DFT results

With r2SCAN, we obtain for Na substituting for Pb (site 1 of 2) in Pb3O4 [Pbam] (1 in 12) a substitution energy of 2.8 eV.

With BEEF-vdW, we obtain for a neutral vacant tantalum site (next to 10 Ir and 2 Ta) in intermetallic Ta3Ir5 [No. 65] (32-atom host supercell) a density of states within about 0.4 eV of the Fermi level of 0.642 states/eV per atom.

Calculations on intermetallic Ta5W4Cu [No. 123] with HSE06 yield a density of states within about 0.2 eV of the Fermi level of 0.693 states/eV per atom.

With r²SCAN+rVV10, we obtain for the (001) surface plane of SrOsO3 (strontium osmium oxide) [No. 12] (16.4-Å-thick slab) (remark: doubtful: the gap is so narrow that the bands may be crossed or inverted) a calculated band gap of 0.1 eV.

With PET-MAD-S 1.6 (machine-learned potential), we obtain for neutral fluorine in an interstitial position in Pb4S4SeSn [No. 8] (supercell size: 30 atoms, reference: pure elements) a defect formation energy of -2.8 eV.

With PBEsol, we obtain for HfNb2MoB4 (hafnium niobium molybdenum boride) [No. 12] a volume of 12 Å³/atom.

Calculations on intermetallic Pd2NiAu [No. 166] with PBEsol+SOC yield a net moment of 0.3 μB/atom.

Calculations on a film, in (11-20) orientation, of BaCdOS (ca. 8 Å thick, in the ordered crystal's own setting, outermost Ba sites occupied by Sr) with HISS+SOC yield a calculated smallest direct gap of 3.737 eV.

With PBEsol, we obtain for intermetallic Sm3YRh4 [No. 229] a net moment of 2.0 μB/atom.

Calculations on a neutral vacant magnesium site in intermetallic Ca4MgSn3 [No. 15] (32-atom host supercell) with r2SCAN yield a density of states within about 0.4 eV of the Fermi level of 0.679 states/eV per atom.

With DD-r²SCANH, we obtain for Cs2BaSn2S4 (cesium barium tin sulfide) [No. 12] a calculated widest gap near the Fermi level of 1.900 eV and a calculated gap between filled and empty levels of 1.900 eV.

With r2SCAN, we obtain for intermetallic Ru3Pt2Ag [No. 8] a shortest distance between two atoms of 2.574 Å.

Calculations on intermetallic Ti3FeRh2 [No. 123] with PBEsol yield an energy of formation of -0.7 eV/atom.

With HSE06, we obtain for YSc4In3N8 (yttrium scandium indium nitride) [No. 8] a calculated widest gap near the Fermi level of 2.463 eV and a calculated gap between filled and empty levels of 2.463 eV.

Calculations on a magnesium substitutional on zinc in intermetallic TiFe4Zn [No. 216] (1 of 4 replaced) with r2SCAN (remark: doubtful) yield a density of states within about 0.4 eV of the Fermi level of 0.765 states/eV per atom, a spin polarisation near the Fermi level of -45.06 %, a net spin moment of the cell of 30.22 μB and a largest spin moment on one atom of 2.465 μB.

Calculations on a neutral vacant zinc site in CuZnRhO4 (copper zinc rhodium oxide) [No. 74] (supercell size: 28 atoms, reference: pure elements) with r2SCAN yield a defect formation energy of 4.0 eV.

Calculations on intermetallic Sc2Co3Ga [No. 194] with PBEsol+DMFT yield a largest lasting moment of a d shell in the paramagnet of 0.492 μB, a largest instantaneous moment of a d shell of 1.506 μB and a mass enhancement of the quasiparticles of 1.668.

Calculations on intermetallic Sc4Ag2ZnGa (11-20) [No. 166] (7.1-Å-thick slab) with HISS (remark: doubtful: it includes the strain energy of another functional's geometry) yield a surface energy of 1.4 J/m2.

Calculations on Li2TlCl3 (lithium thallium chloride) [No. 71] with r2SCAN yield a volume of 22 Å³/atom.

Calculations on a neutral vacant zirconium site (site 2 of 3) in HfSTe7Zr3 [No. 156] (supercell size: 48 atoms, reference: pure elements) with PET-OMAD-S (machine-learned potential) (remark: doubtful: it includes the strain energy of another functional's geometry) yield a defect formation energy of 5.1 eV.

Calculations on intermetallic CoPtNi2 [No. 139] with PBEsol+SOC yield a net moment of 0.8 μB/atom.

Calculations on the (10-10) surface plane of Mn2ZnC (manganese zinc carbide) [No. 194] (7.3-Å-thick slab) with r2SCAN yield a surface energy of 2.0 J/m2.

With PBEsol, we obtain for Se substituting for S (site 2 of 2) in Sc4CS3 [I4/mmm] (1 in 12) a substitution energy of 1.0 eV.

With HSE06, we obtain for half-Heusler RhScTe a calculated widest gap near the Fermi level of 1.014 eV and a calculated gap between filled and empty levels of 1.014 eV.